Calculated properties

BaF2 (P4/nmm) (-1% uniaxial strain along [110]) was studied in HSE, where its unit-cell parameter a equals 4.038 Å, its cell parameter along the c axis equals 6.749 Å, its calculated density equals 5.292 g/cm³, its mean NN distance equals 2.608 Å, its shortest Ba–neighbor distance in the first coordination shell equals 2.595 Å and its maximum distance from Ba to its first-shell neighbors equals 3.000 Å. In the lab, unstrained BaF2 (fluorite, Fm-3m) shows a density of 4.83 g/cm³.